DFT results

* Ag3PrBi2 (space group No. 164): MACE-MPA-0 (machine-learned potential) atomic volume 25.0 Å^3/atom
* Co5Al6 (space group Immm), +0.8% uniaxial strain along [100]: HSE12s atomic volume 11.9 Å^3/atom
* CuSnSi2O6 (space group R-3): r2SCAN+rVV10 atomic volume 10.4 Å^3/atom
* WCrSi4C6 (space group No. 156), ε_biax = +1.6% in the (0001) plane: GGA-PBEsol atomic volume 11.2 Å^3/atom